First-principles data

[HSE06 hybrid DFT] W2Fe3Si (P63/mmc), spins parallel: calculated band gap = 0.00 eV
[DFT (PBEsol)] SrMgNiPdSi2 (P2/m): energy of formation = -0.61 eV per atom
[HSE06 hybrid DFT] PbInN (P4/nmm) (remark: doubtful: it includes the strain energy of another functional's geometry): energy of formation = 0.60 eV per atom
[vdW-DF2] Hf2TaNbS8 (P3m1): volume = 23.1 Å³ per atom
[HSE12s] HfAlNbN3 (P-3m1), P-3m1 order with 33% unlike pairs: density of states within about 0.4 eV of the Fermi level = 0.217 states/eV per atom
[DFT (PBEsol)] Nb2CrFe3 (P63/mmc), -1.2% uniaxial strain along [0001]: volume = 12.6 Å³ per atom
[SCAN0] MgMnMo2O8 (P2), +1% biaxial strain in the (010) plane: calculated band gap = 3.62 eV
[HSE06 hybrid DFT] CsMg4SbAs2 (P4/mmm) (remark: doubtful): mean electron mass = 0.22 electron masses
[DFT (PBEsol)] D019 Ti3Sn (P6_3/mmc), +1.5% uniaxial strain along [0001]: energy relative to the unstrained cell = 1.825 meV/atom, uniaxial stress, positive in tension = 2.872 GPa
[GAM] Co2NiSn (P4/mmm): longitudinal speed of sound in a polycrystal = 4.706 km/s, transverse speed of sound in a polycrystal = 2.387 km/s, elastic Debye temperature = 336.6 K
[HSE06 hybrid DFT] WPt3 (R-3m): elastic constant C33 = 475.2 GPa, elastic constant C44 = 71.13 GPa, Poisson's ratio (Hill average) = 0.410, longitudinal speed of sound in a polycrystal = 4.142 km/s, transverse speed of sound in a polycrystal = 1.619 km/s, elastic Debye temperature = 220.5 K
[LAK] SrLaPSe (R3m): mean electron mass = 0.43 electron masses